DFT results

r2SCAN meta-GGA run on TiMoCu (P4/nmm), +0.75% biaxial strain in the (100) plane finished: calculated band gap = 0.00 eV
DFT-LDA run on TaPt (Pmma, No. 51), -2% [001] uniaxial strain finished: calculated band gap = 0.00 eV; vs observed: unstrained TaPt (phase not stated): band gap = 0 eV (a metal, no gap)
HSE06 hybrid DFT run on MgHg3SeTe3 (R3m, No. 160), +1.6% isotropic strain within the (0001) plane finished: calculated band gap = 0.25 eV
HSE06 hybrid DFT run on YPd2Ge2 (I4/mmm) finished: calculated band gap = 0.00 eV
HSE06 hybrid DFT run on B3AlN3As (Pm) finished: calculated band gap = 0.00 eV
r2SCANh run on K2MgCdBi2 (P-4m2, No. 115) finished: calculated band gap = 0.73 eV
r2SCAN+D3(BJ) run on Al7PAs5Sb (R3m) finished: calculated band gap = 0.74 eV
HSE06 hybrid DFT run on c-Zr3N4 (I-43d, No. 220), -2% isotropic strain within the (001) plane finished: calculated band gap = 1.47 eV; vs observed: unstrained Zr3N4 (cubic (c-Zr3N4), I-43d): band gap = 1.6 eV
HISS run on SrCdAsI (R-3m), on the lattice of SrZnAsI finished: calculated band gap = 2.34 eV
LC-ωPBE run on SrCaZnN2 (I4mm, No. 107) finished: calculated band gap = 6.57 eV
HISS run on Mg4IrAgSn2 (P-6m2) finished: calculated band gap = 0.00 eV
rev-vdW-DF2 run on Ti2ZrZn3 (P4/mmm, No. 123), fixed Ti2NbZn3 cell finished: calculated band gap = 0.00 eV
HSE06 hybrid DFT run on AlIn3P3Sb (Pm, No. 6), -2.4% [100] uniaxial strain finished: calculated band gap = 1.01 eV
optPBE-vdW run on Zr2VRh (P4/mmm) finished: calculated band gap = 0.00 eV
HSE12 run on Nb3Ge2Sn (P3m1, No. 156) finished: calculated band gap = 0.00 eV
HLE17 run on Ca4As2BrI (R-3m, No. 166), shear strain of +4.5% between the [11-20] and [1-100] directions finished: calculated band gap = 1.95 eV
HSEsol+SOC run on Be2Zn3Se4Te (Imm2) finished: calculated band gap = 2.22 eV
HSE06 hybrid DFT run on RuCoPbO6 (P312, No. 149), at 8 GPa (remark: doubtful) finished: calculated band gap = 1.17 eV
HSE03 run on Si3CSn2 (Imm2, No. 44), -0.75% isotropic strain within the (100) plane finished: calculated band gap = 0.00 eV
HSE06 hybrid DFT run on Mn2FeSi (F-43m) (remark: not the ground state) finished: calculated band gap = 0.00 eV
GW (G0W0@r2SCAN) run on K4IClBr2 (I-4, No. 82), +1.5% isotropic strain within the (001) plane finished: calculated band gap = 6.81 eV
DFT-LDA run on In2Al5P3Bi4 (R3m, No. 160), fixed In2Al5P3Sb4 cell finished: calculated band gap = 0.00 eV
HSE06 hybrid DFT run on zinc-blende GaSb (F-43m, No. 216), shear strain of +1.2% between the [001] and [110] directions finished: calculated band gap = 0.75 eV; vs observed: unstrained GaSb (ZnS type, F-43m): band gap = 0.7 eV (298 K)
HSE06 hybrid DFT run on MoWSe6 (P4/n, No. 85) finished: calculated band gap = 1.32 eV